Calculated properties

We ran DFT-r2SCAN on a neutral Ta vacancy (site 4 of 5) in Ta5VCN5 (space group P3m1) (48-atom cell) and found that its average outward displacement of the defect's nearest neighbors is 0.087 Å and its maximum host-atom displacement is 0.151 Å.
When the (11-20) surface plane of hexagonal La₂Pd₂SiAs (space group P-6m2) (thickness t = 4.3 Å) is calculated with DFT-PBEsol, the density of states N(E) averaged over approximately EF ± 0.2 eV is 0.759 states/eV per atom.
We ran DFT (LDA) on an isolated sheet of monoclinic ZrMoS₂Te₂ (space group Cm) (layer count 1) (remark: doubtful) and found that its work function is 5.92 eV.
When the point defect V_B× in hexagonal CaLaPt₂Ni₆B₂ (space group P6/mmm) (36-atom host supercell, chemical potentials taken from the elemental phases) is calculated with SevenNet-l3i5 (machine-learned potential), the defect formation enthalpy ΔHf is 1.54 eV.